{"compound": "gaseous NiCp(allyl)", "system": "name: (allyl)(cyclopentadienyl)nickel", "method": "ωB97M-V//ωB97X-D3(BJ)", "Ni 3d contribution to the orbital from which the electron is removed in vertical ionisation [%]": 61, "C 2p contribution to the orbital from which the electron is removed in vertical ionisation [%]": 35, "hole-orbital RMS radius (vertical ionisation) [angstrom]": 1.5}
{"compound": "gaseous Ni(CO)2(NMe3)", "system": "name: dicarbonyl(trimethylamine)nickel", "method": "ωB97M-V//ωB97X-D3(BJ)", "Ni 3d contribution to the orbital from which the electron is removed in vertical ionisation [%]": 77, "C 2p contribution to the orbital from which the electron is removed in vertical ionisation [%]": 7, "C 2s contribution to the orbital from which the electron is removed in vertical ionisation [%]": 5, "O 2p contribution to the orbital from which the electron is removed in vertical ionisation [%]": 4, "hole-orbital RMS radius (vertical ionisation) [angstrom]": 1.2}
{"compound": "gaseous Ni(acac)2", "system": "name: bis(acetylacetonato)nickel", "method": "ωB97M-V//ωB97X-D3(BJ)", "remark": "a ground state's spin is unsure; spin-contaminated", "Ni 3d contribution to the orbital from which the electron is removed in vertical ionisation [%]": 81, "O 2p contribution to the orbital from which the electron is removed in vertical ionisation [%]": 10, "C 2p contribution to the orbital from which the electron is removed in vertical ionisation [%]": 5, "hole-orbital RMS radius (vertical ionisation) [angstrom]": 1.2}